DFT results

crystal	space group	functional	result	experiment
cubic NaMgBi	F-43m	r²SCAN	mass per unit volume 4.79 g/cm^3; energy relative to the most stable decomposition products 72 meV per atom; cohesive energy per atom 2.15 eV atom⁻¹	-
LuAP (LuAlO3)	-	r²SCAN	mass per unit volume 8.37 g/cm^3; energy relative to the most stable decomposition products 8 meV per atom; cohesive energy per atom 6.90 eV atom⁻¹	density 8.34 g/cm³ (perovskite, single crystal)
rhombohedral LuCrO3	R-3	r²SCAN+U	mass per unit volume 7.88 g/cm^3; energy relative to the most stable decomposition products 114 meV per atom	-
Hg2CdI6	I-42m	r²SCAN	mass per unit volume 4.16 g/cm^3; energy relative to the most stable decomposition products 20 meV per atom; cohesive energy per atom 1.52 eV atom⁻¹	-
Ba2CuO2Cl2	I4/mmm	r²SCAN	mass per unit volume 5.24 g/cm^3; energy relative to the most stable decomposition products 9 meV per atom; cohesive energy per atom 4.67 eV atom⁻¹	-
triclinic C5H9N3S2	P1	r²SCAN+D4	mass per unit volume 1.35 g/cm^3	-
hexagonal CaPd2Zn3	P6/mmm	r²SCAN	mass per unit volume 7.19 g/cm^3; energy relative to the most stable decomposition products -38 meV per atom; cohesive energy per atom 3.05 eV atom⁻¹; density of states at the Fermi level 0.39 per eV per atom	-
LuVO3	Cc	r²SCAN	mass per unit volume 7.96 g/cm^3; cohesive energy per atom 6.72 eV atom⁻¹	-
YFe2Co3	P6/mmm	GGA-PBE	mass per unit volume 7.38 g/cm^3; cohesive energy per atom 4.99 eV atom⁻¹; density of states at the Fermi level 0.63 per eV per atom	-
hexagonal Mn5As4	P63/mcm	r²SCAN	mass per unit volume 6.48 g/cm^3; cohesive energy per atom 3.29 eV atom⁻¹; density of states at the Fermi level 0.21 per eV per atom	-
T-La2CuO4	I4/mmm	r²SCAN	mass per unit volume 7.14 g/cm^3; cohesive energy per atom 6.15 eV atom⁻¹	La2CuO4 (Cmce): density 7.03 g/cm³ (single crystal, annealed in N2)
tetragonal Cs2Cr7O16	P-42m	r²SCAN	mass per unit volume 2.99 g/cm^3; cohesive energy per atom 4.98 eV atom⁻¹	-
Mn8Zn5Al3	I4/mmm	r²SCAN	mass per unit volume 6.20 g/cm^3; energy relative to the most stable decomposition products 39 meV per atom; cohesive energy per atom 2.90 eV atom⁻¹; density of states at the Fermi level 0.51 per eV per atom	-
orthorhombic K4FeCrS4	I222	r²SCAN	mass per unit volume 2.52 g/cm^3; energy relative to the most stable decomposition products 13 meV per atom; cohesive energy per atom 3.50 eV atom⁻¹	-
monoclinic Na3Fe2SbO6	C2/m	r²SCAN+U	mass per unit volume 4.84 g/cm^3; energy relative to the most stable decomposition products -13 meV per atom	-
tetragonal TiVAl2	P4/mmm	r²SCAN	mass per unit volume 4.22 g/cm^3; density of states at the Fermi level 0.63 per eV per atom	-